Computed values

Calculations on substitutional vanadium on the Si site (site 4 of 4) in SiO$_{2}$ [C2, #5] (12.5% V doping) with DSH (remark: doubtful) yield a calculated maximum bandgap in the neighbourhood of the Fermi energy of 8.609 eV. Measurements on undoped SiO2 (amorphous, fused silica) find a band gap of 8.9 eV. Calculations on the neutral Rb vacancy (V$_{\mathrm{Rb}}$) (6-fold site) in Rb$_{4}$CaBr$_{6}$ [R$\bar{3}$c, #167] (44-site supercell) with vdW-DF2 yield a net magnetic moment of the simulation cell (spin only) of 1 μB and a maximum local spin moment of 0.070 μB. Calculations on Sc$_{3}$AsSeS [Imm2, #44] with DFT-r2SCAN yield a transverse wave speed c$_{T}$ in a polycrystalline solid of 3.580 km s⁻¹ and a Debye temperature (elastic) of 438.8 K. Calculations on the (100) surface of Ba2SnBi2 [P4/mbm] (21.0 Å film) with DFT-HSE06 yield a calculated band gap E$_{g}$ of 0.00 eV.